Simulation summary

Within r2SCAN, B bound to the Al vacancy in tetragonal titanium aluminide (P4/mmm, tetragonal) (remark: not checked against measurements; run without spin, though r2SCAN would give the crystal moments) is found to have a log10 of the vacancy concentration per host atom required to trap 50% of the B at 100 °C of -20.8, a log10 of the vacancy concentration per host atom required to trap 50% of the B at 400 °C of -12.4 and a log10 of the vacancy concentration per host atom required to trap 50% of the B at 800 °C of -8.5. Within r2SCAN+rVV10 on rescaled r2SCAN geometries, B bound to the Ti vacancy in orthorhombic titanium disilicide (Fddd, orthorhombic) (remark: not checked against measurements) is found to have a log10 of the vacancy concentration per host atom required to trap 50% of the B at 100 °C of -5.2, a log10 of the vacancy concentration per host atom required to trap 50% of the B at 400 °C of -3.2 and a log10 of the vacancy concentration per host atom required to trap 50% of the B at 800 °C of -2.3. Within PBEsol on rescaled r2SCAN geometries, B bound to the W vacancy in tetragonal tungsten disilicide (I4/mmm, tetragonal) (remark: not checked against measurements) is found to have a log10 of the vacancy concentration per host atom required to trap 50% of the B at 100 °C of -11.8, a log10 of the vacancy concentration per host atom required to trap 50% of the B at 400 °C of -7.0 and a log10 of the vacancy concentration per host atom required to trap 50% of the B at 800 °C of -4.8. B bound to the C vacancy in cubic tantalum monocarbide (Fm-3m, cubic) was studied in PBEsol on rescaled r2SCAN geometries (remark: not checked against measurements), where its log10 of the vacancy concentration per host atom required to trap 50% of the B at 100 °C equals -54.5, its log10 of the vacancy concentration per host atom required to trap 50% of the B at 400 °C equals -30.0 and its log10 of the vacancy concentration per host atom required to trap 50% of the B at 800 °C equals -18.6. B bound to the Ni vacancy in cubic trinickel silicide (Pm-3m, cubic) was studied in PBEsol on rescaled r2SCAN geometries (remark: not checked against measurements), where its log10 of the vacancy concentration per host atom required to trap 50% of the B at 100 °C equals -23.3, its log10 of the vacancy concentration per host atom required to trap 50% of the B at 400 °C equals -13.7 and its log10 of the vacancy concentration per host atom required to trap 50% of the B at 800 °C equals -9.3. Within r2SCAN, B bound to the Co vacancy in cubic cobalt aluminide (Pm-3m, cubic) (remark: not checked against measurements; run without spin, though r2SCAN would give the crystal moments) is found to have a log10 of the vacancy concentration per host atom required to trap 50% of the B at 100 °C of -21.2, a log10 of the vacancy concentration per host atom required to trap 50% of the B at 400 °C of -12.2 and a log10 of the vacancy concentration per host atom required to trap 50% of the B at 800 °C of -8.0. B bound to the Ti vacancy in tetragonal titanium trialuminide (I4/mmm, tetragonal) was studied in r2SCAN (remark: not checked against measurements; a site further from the vacancy may bind it more), where its log10 of the vacancy concentration per host atom required to trap 50% of the B at 100 °C equals -3.0, its log10 of the vacancy concentration per host atom required to trap 50% of the B at 400 °C equals -2.3 and its log10 of the vacancy concentration per host atom required to trap 50% of the B at 800 °C equals -2.0. Within PBEsol on rescaled r2SCAN geometries, B trapped at a vacancy of Ni in NiAl (Pm-3m) (remark: not checked against measurements) is found to have a log10 of the vacancy concentration per host atom required to trap 50% of the B at 100 °C of -18.4, a log10 of the vacancy concentration per host atom required to trap 50% of the B at 400 °C of -10.6 and a log10 of the vacancy concentration per host atom required to trap 50% of the B at 800 °C of -7.0. Within PBEsol on rescaled r2SCAN geometries, B bound to the Al vacancy in cubic ruthenium aluminide (Pm-3m, cubic) (remark: not checked against measurements; the lone vacancy reconstructs, with one Ru atom moved from its own site to a site of Al) is found to have a log10 of the vacancy concentration per host atom required to trap 50% of the B at 100 °C of -38.1, a log10 of the vacancy concentration per host atom required to trap 50% of the B at 400 °C of -21.3 and a log10 of the vacancy concentration per host atom required to trap 50% of the B at 800 °C of -13.5. B trapped at a vacancy of Ni in NiSi (Pnma) was studied in r2SCAN+rVV10 on rescaled r2SCAN geometries (remark: not checked against measurements), where its log10 of the vacancy concentration per host atom required to trap 50% of the B at 100 °C equals -16.1, its log10 of the vacancy concentration per host atom required to trap 50% of the B at 400 °C equals -9.0 and its log10 of the vacancy concentration per host atom required to trap 50% of the B at 800 °C equals -5.7. Within PBEsol on rescaled RPBE geometries, B bound to a monovacancy in hexagonal cobalt (P63/mmc, hexagonal) (ferromagnetic state) (remark: not checked against measurements) is found to have a log10 of the vacancy concentration per host atom required to trap 50% of the B at 100 °C of -30.2, a log10 of the vacancy concentration per host atom required to trap 50% of the B at 400 °C of -17.6 and a log10 of the vacancy concentration per host atom required to trap 50% of the B at 800 °C of -11.8. B trapped at a vacancy in Al (Fm-3m) was studied in r2SCAN+rVV10 on rescaled r2SCAN geometries (remark: not checked against measurements), where its log10 of the vacancy concentration per host atom required to trap 50% of the B at 100 °C equals -3.7, its log10 of the vacancy concentration per host atom required to trap 50% of the B at 400 °C equals -2.5 and its log10 of the vacancy concentration per host atom required to trap 50% of the B at 800 °C equals -2.0. B bound to the N vacancy in hexagonal tantalum mononitride (P-6m2, hexagonal) was studied in r2SCAN+rVV10 on rescaled r2SCAN geometries (remark: not checked against measurements), where its log10 of the vacancy concentration per host atom required to trap 50% of the B at 100 °C equals -104.6, its log10 of the vacancy concentration per host atom required to trap 50% of the B at 400 °C equals -57.7 and its log10 of the vacancy concentration per host atom required to trap 50% of the B at 800 °C equals -36.0. B bound to the Al vacancy in cubic scandium trialuminide (Pm-3m, cubic) was studied in PBEsol on rescaled r2SCAN geometries (remark: not checked against measurements), where its log10 of the vacancy concentration per host atom required to trap 50% of the B at 100 °C equals -13.7, its log10 of the vacancy concentration per host atom required to trap 50% of the B at 400 °C equals -8.3 and its log10 of the vacancy concentration per host atom required to trap 50% of the B at 800 °C equals -5.8. B trapped at a vacancy of N in TiN (Fm-3m) was studied in PBEsol on rescaled r2SCAN geometries (remark: not checked against measurements), where its log10 of the vacancy concentration per host atom required to trap 50% of the B at 100 °C equals -63.9, its log10 of the vacancy concentration per host atom required to trap 50% of the B at 400 °C equals -35.2 and its log10 of the vacancy concentration per host atom required to trap 50% of the B at 800 °C equals -21.9. B trapped at a vacancy of Ti in Ti2AlC (P63/mmc) was studied in RPBE on rescaled r2SCAN geometries (remark: not checked against measurements; the lone vacancy reconstructs, with one Al atom moved from its own site to a site of Ti), where its log10 of the vacancy concentration per host atom required to trap 50% of the B at 100 °C equals -10.7, its log10 of the vacancy concentration per host atom required to trap 50% of the B at 400 °C equals -5.7 and its log10 of the vacancy concentration per host atom required to trap 50% of the B at 800 °C equals -3.3.